Neutral Ga_P (site 3 of 3) in Ga₂NP (P3m1, No. 156) (pure-element reservoirs, 36-atom supercell) was studied in DFT (PBE) (remark: doubtful: it includes the strain energy of another functional's geometry), where its formation energy equals 2.23 eV.

Within DFT (PBE), neutral Va_C (next to 4 Ta) in TaSiC₂ (P3m1, No. 156) (cell size N_atoms = 32) is found to have a density of states within about 0.4 eV of the Fermi level of 0.262 states/eV per atom.

The (110) face of platinum (Pt) (thickness t = 4.2 Å) was studied in DFT (PBEsol), where its work function equals 5.45 eV. Measurements on it find a work function of 5.84 eV (single crystal, (110) face, field emission).

Within DFT (PBEsol), a (100)-oriented FeCoNi surface (I4mm, No. 107) (thickness t = 3.7 Å) is found to have a density of states within about 0.2 eV of the Fermi level of 1.201 states/eV per atom, a spin polarisation near the Fermi level of -73.86 % and a largest spin moment on one atom of 2.844 μB.

Within DFT (PBE), Rb₃AgCr₂O₈ (P3̄m1, No. 164) (remark: doubtful) is found to have a mean electron effective mass of 7.67 m_e.

Within mBJ, Zn substituting for Al (site 3 of 4) in Al4BAs4Sb (Cm) (12.5% Zn) is found to have a calculated widest gap near the Fermi level of 0.712 eV and a calculated gap between filled and empty levels of 0.000 eV.

Within PET-OMat-S (machine-learned potential), a (111)-oriented L12 VPt₃ surface (thickness t = 6.8 Å) is found to have a surface energy of 1.63 J/m2.

Within DFT (PBEsol), Se_N (next to 4 Hf and 2 Zr) in ordered Hf₀.₅Zr₀.₅N (P4/mmm, No. 123) (1 out of 16) is found to have a lattice constant a of 3.243 Å, a lattice constant c of 4.588 Å, a mean distance from the doped site to its 6 nearest neighbours of 2.505 Å and a change in volume per atom of 4.333 %.